DFT results

According to PBEsol, RbMgSb (rubidium magnesium antimonide) (#129) has an elastic tensor component C13 of 13.20 GPa, an elastic tensor component C33 of 31.60 GPa, an elastic tensor component C44 of 9.89 GPa, a Poisson's ratio (Voigt–Reuss–Hill average) of 0.242, a vL (polycrystal) of 3.260 km s⁻¹ and a vt (polycrystal) of 1.902 km s⁻¹. According to LDA, Na5InF8 (R-3m) has a formation energy from the elements of -3.03 eV/atom. According to BEEF-vdW, the Sc-Co-Ga compound Sc3Co2Ga (#123) (moments aligned ferromagnetically) has an average DOS within approximately ±0.4 eV of the Fermi level of 0.528 states/eV per atom, a spin polarization near EF of 18.97 % and a largest single-site spin moment (m_max) of 0.800 μB. At the r2SCAN level, ScAgHfSe4 (scandium silver hafnium selenide) (#74) shows a direction-averaged hole mass mh (harmonic mean) of 0.312 mₑ. At the HSEsol level, the Ir-Co-Cu-Al compound IrCoCu2Al6 (#156) shows a calculated bandgap energy of 0.00 eV. According to r2SCAN, La3SO3 (#148) has a formation energy from the elements of -3.39 eV/atom. At the vdW-DF3-opt1 level, Zr2NiSi3 (zirconium nickel silicide) (#194) shows an average DOS within approximately ±0.4 eV of the Fermi level of 0.416 states/eV per atom. According to SevenNet-0 (machine-learned potential), Cd4GeSTe4 (#107) has a softest optical mode frequency at q = 0 (negative if unstable) of -73.42 cm^-1.